pristine Re(0001), ordered monolayer of the carboxylic acid C19H38O2 (R-COOH → RCOO* + ½ H2, R = octadecyl) by optB88-vdW on rev-vdW-DF2 geometries (remark: this kind of calculation missed its lab check) → molecular areal density of lowest energy per molecule (candidates 3.81, 4.36 and 5.08) 4.36 molecules/nm²
bare rutile TiO2(110), ordered monolayer of the thiol C11H25NS (R-SH → RS* + H*, R = 11-aminoundecyl, H* on a surface anion) by r2SCAN+rVV10 on rev-vdW-DF2 geometries (remark: this kind of calculation missed its lab check; sensitive to the slab's thickness; at one density or more, not every molecule is bonded to the surface; at one density or more, protons moved, so the layer isn't quite the equation's product) → molecular areal density of lowest energy per molecule (candidates 2.61, 3.49 and 5.23) 2.61 molecules/nm²